Calculated properties

| Compound | Space group | Functional | Result |
|---|---|---|---|
| orthorhombic HfZr3O8 | Amm2 | PBEsol | average volume per atom 11.0 Å³ per atom |
| W2SiC | P4/mmm | PET-OMAD-S (machine-learned potential) | elastic stiffness c44 23.33 GPa; VRH Poisson's ratio 0.395; aggregate compressional wave velocity V_P 5.084 km s⁻¹; v_t (polycrystal) 2.115 km s⁻¹; Debye temperature Θ_D from the average sound velocity 303.8 K |
| monoclinic K4LiGaF8 | C2/m | r²SCAN+D3(BJ) | calculated direct band gap 5.399 eV |
| trigonal HfTiNbN3 | P3m1 | PBEsol | N(E) within ~0.2 eV of E_F 0.388 states/eV per atom |